{"compound": "amorphous In-Ga oxide (In:Ga = 1:5)", "system": "Ga atom (bonded to 5 O; 3.34 Å from the defect) at an O vacancy holding two H (charge +2; as one H on metal and a hydroxyl; the missing O was bonded to 3 Ga; nearest metals Ga at 1.8 Å, Ga at 2.1 Å, Ga at 2.1 Å, Ga at 3.1 Å and Ga at 3.6 Å)", "method": "LAK on r2SCAN geometries", "remark": "such values missed their lab check; a learned potential made the glass", "quadrupole coupling C_Q of ⁷¹Ga [MHz]": 24.5}